First-principles data

compound; case; functional; remark; result
alpha-aluminium oxide; C_Al–Ca_Al center, charge 0, atom: C with 3 O at 1.25 to 1.33 Å and 1 Ca at 2.99 Å, part of the defect; r2SCAN; -; C Bader charge q (ground state) 2.33 e
α-cristobalite SiO2 (101) with silanol number α_OH = 4.9 nm⁻² (single silanols); "C atom (in a molecule with no bond to the surface; bonded to 3 H and N; one of 3 alike) of intact adsorbed AlH3(NMe3), adsorbed at a surface density of 0.61 × 10¹⁴ per cm²"; r²SCAN on r²SCAN+rVV10 geometries; -; "ground-state QTAIM charge of C 0.28 e; Bader atomic charge q(C) in the core-hole final state, hole charge counted -0.80 e; ΔN_Bader of the adsorbate (core-hole state minus ground state, overestimates charge transfer) 0.06; highest minus lowest initial-state C 1s core-level shift (CLS) among like atoms 0.36 eV"
Ru(0001) with 1 ML of H in fcc sites; "C atom (in a molecule with no bond to the surface; bonded to 2 H and 2 C; one of 4 alike) of intact adsorbed HexSH, adsorbed at a surface density of 0.99 × 10¹⁴ per cm²"; r²SCAN on r²SCAN+rVV10 geometries; -; "ground-state QTAIM charge of C 0.07 e; highest minus lowest initial-state C 1s core-level shift (CLS) among like atoms 0.32 eV"
amorphous HfO2 with a surface OH density of 6.7 nm⁻²; "C atom (in a molecule with no bond to the surface; bonded to 3 H and Si; one of 6 alike) of intact adsorbed SiMe3(NHSiMe3), adsorbed at a surface density of 0.84 × 10¹⁴ per cm²"; r²SCAN on r²SCAN+rVV10 geometries; one small patch, and a learned potential made the glass; "ground-state QTAIM charge of C -0.69 e; Bader atomic charge q(C) in the core-hole final state, hole charge counted -1.38 e; ΔN_Bader of the adsorbate (core-hole state minus ground state, overestimates charge transfer) 0.07; highest minus lowest initial-state C 1s core-level shift (CLS) among like atoms 0.11 eV"
Ir(111), with a quarter layer of O in fcc hollows (2×2); "C atom (bonded to H, 2 C and Ir; one of 7 alike) of intact adsorbed (1,5-cyclooctadiene)(ethylcyclopentadienyl)iridium, coverage 0.98 per nm²"; r²SCAN on r²SCAN+rVV10 geometries; -; "ground-state QTAIM charge of C -0.09 e; highest minus lowest initial-state C 1s core-level shift (CLS) among like atoms 0.86 eV"
unfunctionalized (0001) face of hexagonal La2O3; "C atom (in C4F3; bonded to 2 C and F) of reacted hexafluorobutadiene (split into 3 × F (on La) and C4F3 (on La and O)), adsorbed at a surface density of 0.83 × 10¹⁴ per cm²"; r²SCAN on r²SCAN+rVV10 geometries; "other products may be lower; a little less sure, as it converged slowly"; "Bader atomic charge q(C) in the core-hole final state, hole charge counted -0.50 e; ΔN_Bader of the adsorbate (core-hole state minus ground state, overestimates charge transfer) 0.33"
H-terminated Ge(100)-(2×1) (one H per dimer atom); "C atom (in C4H13N2Si; bonded to 3 H and N; one of 4 alike) of the adsorbed product of the step Ge-H* + SiH(NMe2)3 → Ge-SiH(NMe2)2* + HNMe2, adsorbed at a surface density of 0.78 × 10¹⁴ per cm²"; r²SCAN on r²SCAN+rVV10 geometries; the product may have lower forms; "ground-state QTAIM charge of C 0.40 e; Bader atomic charge q(C) in the core-hole final state, hole charge counted -0.74 e; ΔN_Bader of the adsorbate (core-hole state minus ground state, overestimates charge transfer) 0.21"
4H-silicon carbide; B_Si–Ga_Si center, 4H phase, q = 0, Si lattice site with 4 Si–C distances of 1.89–1.90 Å; r2SCAN; -; "C Bader charge (one atom, 3.3 Å from the defect center) -2.50 e; C Bader charge (one atom, 3.4 Å from the defect center) -2.23 e; average partial charge from Bader analysis of 2 silicon atoms 3.4 Å away from the defect center 2.76 e; Si Bader charge (one atom, 4.0 Å from the defect center) 2.75 e; Si Bader charge (one atom, 4.1 Å from the defect center) 2.75 e; C Bader charge (one atom, 6.0 Å from the defect center) -2.72 e"